{"compound": "β-Si3N4(0001) with 6.0 NH2 and 6.0 NH per nm²", "system": "etch step (*N)2(*NH)TiF + HF(g) → (*N)2TiF2···*NH2 (HF adding across the Ti-N back bond (to *NH); Ti in place of the reacting Si atom), 1.50 nm² cell", "method": "r²SCAN+rVV10", "interatomic distance between the newly bonded Ti and F atoms in the product [Å]": 1.89, "interatomic distance between the newly bonded N and H atoms in the product [Å]": 1.03}